Calculated properties

Calculations on tetragonal Al5TaMg2 (space group I4/mmm) with r²SCAN yield a width of the hyperbolic region of 0.00 eV and a mean imaginary part of the interband dielectric function from 800 to 2500 nm of 38.
Calculations on tetragonal W5Nb4 (space group I4/mmm) with r²SCAN yield a G-modulus of 92.4 GPa, a Young's modulus of 247 GPa, a Poisson's coefficient ν of 0.34, a density ρ of 14.3 g/cc, a bulk modulus (K) of 250 GPa and a universal elastic anisotropy (AU) of 0.33.